Within r²SCAN, the (011) surface plane of beta-TiCu₃ is found to have a specific surface energy of 2.01 J m⁻².

Within r²SCAN, the (202̄1) surface plane of TiWP₂ (space group P3̄m1) is found to have a specific surface energy of 1.78 J m⁻².